crystal  space group  theory  resistivity times mean free path along worst axis [×10⁻¹⁶ Ω m²]
Cu2Ge2As3P  C2  DFT (r2SCAN)  17.5